First-principles data

Formula, Case, Theory, Remark, Core-level Ru 3d5/2 binding-energy shift (relative to the substrate's own line) [eV]
bare RuAl(110), "surface Ru atom (bonded to 6 Al and 4 Ru, and to Si of the adsorbate; 0.1 Å above the adsorbate-free surface's top heavy atom; one of 2 alike) beside reacted SiCl2 (split into ClSi (on Al and Ru) and Cl (on Al and Ru)), coverage 1.00 per nm²", RPBE ΔSCF on r2SCAN+rVV10 geometries, "its lab check passed, but had no case like this; other products may be lower", 0.14